First-principles data

Compound, Space group, Case, Method, Remark, ¹⁷O A-tensor eigenvalue of smallest magnitude [MHz], Principal component of A(¹⁷O) with the second-largest magnitude [MHz], Largest-magnitude principal value of the ¹⁷O hyperfine tensor [MHz], Core-polarization contribution to the ¹⁷O isotropic hyperfine coupling constant [MHz]
theta-Al2O3, C2/m, "N on O's site next to interstitial H, charge +1, spin 1/2, on the O site with 3 Al at a mean 1.79 Å, about C1 symmetry, nucleus: O with 3 Al at 1.75 to 1.89 Å, 2.6 Å from the atom with the most spin", HSE06, this charge is never the stable one, -12.5, -12.5, -41.4, 7.60
monoclinic zirconia, P2₁/c, "Sc at the Zr position neighboring Ti at the Zr position, charge 0, spin 1/2, about C1 symmetry, nucleus: O with 2 Zr at 2.05 to 2.07 Å and 1 Sc at 2.12 Å, 2.69 Å from the atom with the most spin", HSE06, "a lower, rearranged state exists", 0.51, 0.84, -26.3, 7.54
baddeleyite-type hafnium oxide, -, "Sn at the Hf position neighboring W at the Hf position, charge -1, spin 1/2, about C1 symmetry, nucleus: O with 2 Hf at 2.01 to 2.09 Å and 1 Sn at 2.09 Å, 3.85 Å from the atom with the most spin", HSE06, this charge is never the stable one; may be spin-contaminated, 58.4, 59.6, 85.7, -6.20
ordered Hf₀.₅Zr₀.₅O₂, Pc, "Sb at the Hf position, polar orthorhombic phase, Hf and Zr in alternate (001) planes, charge 0, spin 1/2, about C1 symmetry, nucleus: O with 2 Zr at 2.11 to 2.23 Å, 1 Hf at 2.19 Å and 1 Sb at 2.33 Å, 2.33 Å from the atom with the most spin", HSE06, this charge is never the stable one, -37.9, -37.9, -81.7, 11.6
beta-gallium oxide, -, "Fe at the Ga position neighboring Mg at the Ga position, charge +1, spin 3/2, on the Ga site with 6 O at a mean 2.00 Å and the Ga site with 6 O at a mean 2.00 Å, about C1 symmetry, nucleus: O with 1 Fe at 1.75 Å, 1 Ga at 1.92 Å and 1 Mg at 2.17 Å, 1.75 Å from the atom with the most spin", HSE06, the ground state is unsure, 9.64, -13.6, -28.6, 7.18